First-principles data

When K_i in CDO (SiCOH), CH3/Si = 2/3 (net charge +1, mean of the cells) is calculated with r²SCAN (remark: not checked against measurements; the glass is a bond-switching model), the ΔE‡ for 10 Å migration from the lowest-energy site is 0.85 eV.

We ran PBEsol on HSE06 geometries on the copper interstitial (Cuᵢ) in sapphire (Al₂O₃) (charge +2, spin 1/2, about Ci symmetry, nucleus: Cu with 6 O at 1.93 to 2.06 Å and 2 Al at 2.25 Å, part of the defect and with the most spin) (remark: transition-metal guests' couplings missed their lab check; much of the isotropic part may be the PAW potential's error; the orbital term is left out, and may be large) and found that its Fermi contact contribution to the ⁶³Cu hyperfine coupling is -192 MHz.

We ran rev-vdW-DF2 on dissociation of adsorbed cyclo[C(CH(CH₃)₂)CH₂CH₂CH(CH₃)CH₂CH₂] into cyclo[C(CH(CH₃)₂)CH₂CH₂CH(CH₃)CH₂CH]* and H* on Ru(0001) (remark: not checked against measurements) and found that its reaction energy for separately adsorbed reactants and products is -0.78 eV.

We ran HSE06 on r²SCAN geometries on a Ga atom (bonded to 5 O; to 4 O without the defect; 3.85 Å from the defect) at interstitial H (charge -1; as a hydroxyl; nearest metals In at 2.4 Å, Zn at 2.5 Å, In at 2.5 Å, In at 2.8 Å and In at 2.9 Å) in amorphous In-Ga-Zn oxide (In:Ga:Zn = 4:1:1) (remark: such values missed their lab check; a learned potential made the glass; metals trap two of the electrons, and in HSE06 such forms are almost never as stable as charge +1; includes a lasting rearrangement of the glass; the sign means little, as η is near 1) and found that its gallium-71 quadrupolar coupling C_Q is 7.6 MHz.

We ran PBE0-D3(BJ) on r²SCAN+rVV10 geometries on one N2 molecule in PSG with a 1:8 P:Si atomic ratio (modeled as Si₃₂P₄O₇₄) (at the bottleneck of one simulation cell, within a ring of 11 Si, 1 P and 12 O, centered 2.09 Å from the nearest atom of the unperturbed glass, shortest contact N···O 2.52 Å) (remark: not checked against measurements; the glass is a bond-switching model) and found that its permeation barrier (highest point on the lowest-barrier path through the glass, relative to the free gas) is 0.84 eV and its diffusion barrier (highest point on the lowest-barrier path through the glass, relative to the lowest-energy site) is 1.13 eV.

We ran r²SCAN on an O atom (bonded to 1 In and 2 Ga; 3.32 Å from the defect) at interstitial H (charge +1; as a hydroxyl; nearest metals Ga at 2.3 Å, In at 2.8 Å, In at 2.9 Å, In at 3.2 Å and In at 3.3 Å) in low-density non-crystalline InGaZnO₄ (mass density 5.53 g/cm³) (remark: such values missed their lab check; a learned potential made the glass) and found that its C_Q (e²qQ/h) of ¹⁷O is 4.63 MHz and its asymmetry parameter η of the electric field gradient tensor is 0.44.

When wurtzite AlN with Sc on 41.7% of the cation sites (stress-free, one quasi-random Al28Sc20N48 cell) is calculated with r²SCAN+rVV10, the open-circuit LA velocity along c, v_L^D is 8.29 km/s.

When a vacuum-separated ZrO₂ (010) slab containing 4 cation planes and constructed from the non-centrosymmetric orthorhombic structure (space group Pca2_1) (polar c axis, 2 O replaced with F (2 F per O) on each face of a 27 Å² surface cell) is calculated with r²SCAN+rVV10 (remark: not checked against measurements; it may have no barrier to the lower form; only metastable), the mean cation Bader charge Q_B in cation layer 1 from the higher-vacuum-level side is 2.75 e, the mean cation Bader charge Q_B in cation layer 2 from the higher-vacuum-level side is 2.68 e, the mean cation Bader charge Q_B in cation layer 3 from the higher-vacuum-level side is 2.69 e and the mean cation Bader charge Q_B in cation layer 4 from the higher-vacuum-level side is 2.78 e.

When CHCHCHC_ads on platinum (111) is calculated with optB88-vdW//rev-vdW-DF2 (remark: the same calculation in rev-vdW-DF2 missed its lab check), the formation energy referenced to gas-phase CH₄ and H₂ is 4.18 eV.

We ran r²SCAN+rVV10//rev-vdW-DF2 on SiClCH₃(ads) on Si-terminated WSi₂(112), tetragonal phase (remark: the same calculation in rev-vdW-DF2 missed its lab check) and found that its formation energy relative to CH₄(g), SiH₄(g), HCl(g) and H₂(g) is -1.53 eV.

When O at the Σ7 (111) twist grain boundary in fcc Cu (interstitial solute, N/A = 2.58 nm⁻²) is calculated with LAK + Landauer transport (remark: the same calculation in r2SCAN missed its lab check on pure metals' clean boundaries; the solute changed the boundary's structure; may not be converged), the excess specific resistance relative to the clean boundary is 0.32 fΩ m², the Sharvin-corrected specific resistance is 0.425 fΩ m², the mean electron reflectivity is 32.1 % and the Landauer conductance divided by cross-sectional area is 0.7566 ×10¹⁵ S/m².

When the gas-phase dissociation Ni(MeCp)(allyl) → Ni(allyl) + MeCp is calculated with PBE0-D3(BJ)//ωB97X-D3(BJ) (remark: not checked against measurements), the energy required to break the bond at T = 0 K is 3.68 eV.

We ran r²SCAN+rVV10//rev-vdW-DF2 on the reaction MoCp2* → Mo(Cp)* + (Cp)* on Mo(111) (remark: this method puts whole depositions too far uphill) and found that its reaction energy for separately adsorbed reactants and products is -0.63 eV.

We ran RPBE//rev-vdW-DF2 on (CH3)3CNH adsorbed on Si-terminated tetragonal MoSi2(112) (remark: the same calculation in rev-vdW-DF2 missed its lab check) and found that its formation energy relative to CH₄(g), NH₃(g) and H₂(g) is 2.85 eV.

When the hydrogen-arsenic pair (Hᵢ–As_N) in wurtzite GaN (charge +1, Cs symmetry, local vibrational mode: the 4th highest of 4, mostly of atoms other than the defect's H, in a phonon gap) is calculated with r²SCAN (remark: its lab check passed, but had no case like this), the change in harmonic wavenumber upon deuteration at the defect's H site is -10.2 cm-1, the harmonic isotopic frequency ratio ω_H/ω_D (D substituted for the H atom of the defect) is 1.026 and the ν_harm(¹⁵N) − ν_harm(¹⁴N) for substitution of one N at a distance of 1.03 Å from the defect H is -8.6 cm-1.

We ran rev-vdW-DF2 on Mn_Mo in free-standing monolayer 2H-MoSe₂ and found that its most stable charge state for E_F at midgap is 0.00 e.

We ran rev-vdW-DF2 on the reaction CHCHCHCHC* → CHCHCHC* + CH* on Al/Ni-terminated NiAl(110) and found that its d_TS(C–C) of the breaking bond is 1.98 Å, its absolute value of the transition-state imaginary frequency, frozen slab is 402 cm-1, its total net Bader charge of the adsorbed species in the TS geometry is -2.77 e and its zero-point energy correction to the forward activation energy is -0.08 eV.

We ran r²SCAN on Mg at the Σ5 (210)[001] symmetric tilt grain boundary in fcc Ir (substituting for Ir 3.7 Å from the boundary plane, one solute atom per 0.83 nm²) (remark: this method missed its lab check) and found that its segregation energy relative to a substitutional site in bulk Ir (negative = favorable segregation) is -0.06 eV.

When anatase TiO2 with 2 Al for Ti and 1 O vacancy in 12 formula units (one quasi-random cell, stress-free, space group P1, the ideal anatase cell's axes a ≤ b) is calculated with LDA (remark: the same calculation in PBEsol on the r2SCAN+rVV10 structure missed its lab check), the clamped-ion permittivity ε_∞,a is 5.82, the ion-clamped dielectric constant along b is 5.46 and the cc component of the high-frequency dielectric tensor ε_∞ is 5.50.

We ran r²SCAN+rVV10 on the etch step (*O)3Si(OH) + HF(g) → (*O)2SiF(OH) + *OH (HF breaking the Si-O back bond) on amorphous SiO₂ with a free OH density of 1.4 nm⁻² (initial d(Si-O) = 1.62, 1.63, 1.65, 1.66 Å at the reacting Si, 1.66 Å bond broken, cell area 1.45 nm²) (remark: one patch of a glass that a learned potential made; one site of one small amorphous model; the surface is metastable, as it has a lower form; charges from the smooth valence density) and found that its net Bader charge on the atoms originating from the gas at the transition state is -0.10 e and its summed Bader partial charge of the atoms supplied by the gas (after reaction, before product desorption) is -0.18 e.

We ran optB88-vdW//rev-vdW-DF2 on COH* dissociation into OH* and C* on the Si-terminated CoSi₂(111) surface (remark: the same calculation in rev-vdW-DF2 missed its lab check) and found that its activation energy (E_a) relative to the adsorbed reactant state is 0.88 eV.

We ran HSE06 on r²SCAN+rVV10 geometries on a vacuum-separated HfO₂ (111) slab containing 2 cation planes and constructed from the non-centrosymmetric orthorhombic structure (space group Pca2_1) (polar along c, each face carrying 4 H₂O per 45 Å² cell, with 1 H⁺ fewer on the positive face and 1 more on the negative face) (remark: not checked against measurements; the lowest empty level may be a vacuum state; some molecules are loosely bound and turn easily; sensitive to the arrangement of H; the k-mesh can miss a band edge) and found that its P+ surface electron affinity is 1.64 eV, its E_ea (negatively polarised face) is 0.57 eV and its computed electronic band gap (counting any surface states) is 5.31 eV.

When the gas-phase dissociative ionization e⁻ + ZrEtCl3 → ZrEtCl2 + Cl⁺ + 2 e⁻ is calculated with ωB97M-V//ωB97X-D3(BJ) (remark: not checked against measurements), the 0 K thermochemical limit for the reaction is 18.05 eV.

When the binding of Cl⁻ to [CdCl₂(H₂O)₄] in water to give [CdCl₃(H₂O)₃]⁻ and H₂O is calculated with PBE0-D3(BJ)/SMD//B3LYP-D4 with no outer waters (remark: the same calculation in ωB97M-V/SMD missed its lab check; the method's mean absolute error on like measurements is 8.8 log units), the log₁₀ K_bind (25 °C) is 6.5.